* EtI adsorbed on hydroxylated monoclinic ZrO2(-111), with 4.5 bridging OH per nm², coverage 0.75 per nm², intact: RPBE-D3//r2SCAN+rVV10 (remark: not checked against measurements) adsorption energy (negative if bound) -0.65 eV